Calculated properties

[r2SCAN] Ge3 Th5 (P63/mcm): atomic volume = 27.8 Å³ per atom